Compound; Symmetry; System; Theory; Remark; Result
orthorhombic NbW2MoSe8; Pmm2; -; r2SCAN+rVV10; -; density of states within about 0.4 eV of the Fermi level 0.246 states/eV per atom
lithium fluoride; -; neutral F vacancy (V_F), 54-atom cell; PBE; -; "mean outward shift of the defect site's first shell of neighbours 0.045 Å; largest shift of a host atom 0.045 Å"
rhombohedral In7PAs6; R3; neutral Cu interstitial (Cu_i), 28-atom cell, from the pure elements; BLYP+D3; doubtful: it includes the strain energy of another functional's geometry; defect formation energy 2.5 eV
orthorhombic CoNiSi2; Pmn21; -; vdW-DF-C09; -; density of states within about 0.2 eV of the Fermi level 0.356 states/eV per atom
cubic CuAl3; Pm-3m; -; LDA; -; density of states within about 0.4 eV of the Fermi level 0.348 states/eV per atom
orthorhombic ZrNb2; Fmmm; (010) surface plane, 19.7 Å film; revPBE; -; work function 3.7 eV
silver subfluoride (Ag2F); P-3m1; Au replacing Ag (Au_Ag), 1 in 18; r2SCAN; -; "lattice constant a 2.996 Å; lattice constant c 5.743 Å; mean distance from the doped site to its 3 nearest neighbours 2.726 Å; change in volume per atom 0.410 %"
monoclinic Al7PAs6; Cm; Cd replacing Al (Cd_Al) (site 1 of 4), 1 in 14; PBEsol; doubtful: it includes the strain energy of another functional's geometry; substitution energy 1.6 eV